{"formula": "tetragonal ZrCo2BSi", "sg": "I4mm", "case": "C_B center, 1 of 5 replaced", "xc": "HSE06", "remark": "doubtful: the average over energy may be far from the value at the Fermi level itself, and can even change the other way", "density of states within about 0.4 eV of the Fermi level [states/eV per atom]": 0.285}
{"formula": "cubic Y4O", "sg": "Pm-3m", "case": "N_O center, 1 of 8 replaced", "xc": "optPBE-vdW", "remark": "doubtful: it includes the strain energy of another functional's geometry", "substitution energy [eV]": 2.87}